Calculations on NaAlS2 (Pna21) with r2SCAN meta-GGA yield an optical dielectric constant of 3.78.
With HSE06 hybrid DFT, we obtain for ZnInPS (Pmn21) a formation energy per atom of -0.6 eV/atom.